DFT results

## scandium niobium oxide (Sc2Nb2O7) in C2/m
DFT (PBEsol) results
mean density of states in a window of roughly ±0.4 eV centred on E_F: 0.279 states/eV per atom
modulus of rigidity (Hill average): 48.20 GPa
isotropic Young's modulus in the Voigt–Reuss–Hill (VRH) scheme: 129.2 GPa
maximum phonon frequency at Γ (simulation cell): 760.6 cm^-1
ν_H: 0.340
longitudinal wave velocity of the polycrystalline aggregate: 6.793 km s⁻¹

## BaPtNi in Imma
vdW-DF2 results
mean density of states in a window of roughly ±0.4 eV centred on E_F: 0.710 states/eV per atom

## Mg-In-Zr-Ag compound MgInZr8Ag2 in I4/mmm
r2SCAN+SOC results
mean density of states in a window of roughly ±0.4 eV centred on E_F: 0.801 states/eV per atom

## Y4Zr4Pb3Sb in I4mm
vdW-DF-C09 results
mean density of states in a window of roughly ±0.4 eV centred on E_F: 0.833 states/eV per atom

## Ti2TaMoNb2C6 in C2
r2SCAN+rVV10+SOC results
mean density of states in a window of roughly ±0.4 eV centred on E_F: 0.324 states/eV per atom

## Ca-Mg-In-Zn compound CaMgInZn2 in F222
rMS-RPBEl results
mean density of states in a window of roughly ±0.4 eV centred on E_F: 0.464 states/eV per atom
mixing energy relative to CaMg2Zn2 and CaIn2Zn2 in the I4/mmm structure: -36.92 meV atom⁻¹

## hafnium tungsten selenide (HfW4Se10) in P-3m1
r2SCAN meta-GGA results
mean density of states in a window of roughly ±0.4 eV centred on E_F: 0.424 states/eV per atom

## Ta4Cu3 in P6/mmm
HSEsol results
mean density of states in a window of roughly ±0.4 eV centred on E_F: 0.585 states/eV per atom